First-principles data

DFT (r2SCAN) gives N on O's site with added F near the interface of amorphous SiO2 on amorphous InGaZnO4 (model 2) (6.4 Å into the amorphous InGaZnO4 from interface 1) (remark: one site in one model; includes a wider rearrangement of the stack; not checked against measurements) a binding energy of F relative to a free F atom (positive if bound), charge state +2 before and after binding of 3.28 eV and a binding energy of F relative to a free F atom (positive if bound), charge state 0 before and after binding of 3.05 eV.

hybrid DFT (HSE06) predicts that defect complex of N_O and F near the interface of amorphous Al2O3 on amorphous InGaZnO4 (distance from interface 1 into the amorphous InGaZnO4: 2.5 Å) (remark: one site in one model; includes a wider rearrangement of the stack; not checked against measurements) has a binding energy of F relative to a free F atom (positive if bound), charge state +1 before and after binding of 3.69 eV.

hybrid DFT (HSE06) gives an As dangling bond (backed by one Al, one Ga and one In) with added F near the interface of Al2O3 on As-terminated In0.5Ga0.5As(001) (0.8 Å into the In0.5Ga0.5As from interface 2, the lower As-terminated (001) face of In0.5Ga0.5As against Al2O3) (remark: one site in one model; the defect moves or rebonds away from this site; the site was built around H, so may be tight; a lower structure may be missing; the passivant doesn't stay bonded at the defect; not checked against measurements) a F binding energy Eb (free-atom reference, EF at the In0.5Ga0.5As VBM, positive = bound) of 3.56 eV and an energy gain on capture of a neutral F atom from vacuum (Fermi level at the centre of the In0.5Ga0.5As gap, positive if exothermic) of 4.08 eV.